A Cl-on-O substitution in rhombohedral silver tantalum oxide (Ag2Ta4O11) in R-3c, no. 167 (site 36f at 0.03 0.28 0.53) was studied in DFT-HSE06 (remark: further charges may be stable), where its ε(1+/0) − Ev equals 4.07 eV and its Ec − ε(1+/0) equals 0.06 eV. C on O's site in Al17O21N3 in P1 (site 1a at 0.15 0.9 0.17) was studied in DFT-HSE06 (remark: further charges may be stable), where its ε(4+/2+) − Ev equals 1.04 eV, its Ec − ε(4+/2+) equals 4.83 eV, its ε(2+/1+) − Ev equals 1.09 eV, its Ec − ε(2+/1+) equals 4.78 eV, its ε(1+/0) − Ev equals 1.81 eV and its Ec − ε(1+/0) equals 4.06 eV.